formula	method	d(C–Si) at the transition state for the bond being cleaved [Å]	absolute value of the transition-state imaginary frequency, frozen slab [cm-1]	q_Bader(ads) at the TS [e]	ZPE correction to the forward barrier [eV]
SiCl3CH2CHCH2(ads) → CH2CHCH2(ads) + SiCl3(ads) on RhSi(011) with Si termination, MnP structure type, axes b < a < c	rev-vdW-DF2	2.52	214	-1.07	-0.06